Task: estimate the PBEsol on HSE06 geometries result for a N–N defect pair (NO–NO) in bixbyite indium(III) oxide [Ia-3, no. 206] (+1 charge state, S = 1/2, symmetry close to C2).
Answer: sum of In atomic spin populations 0.06 electrons, sum of N atomic spin populations 0.81 electrons and sum of O atomic spin populations 0.13 electrons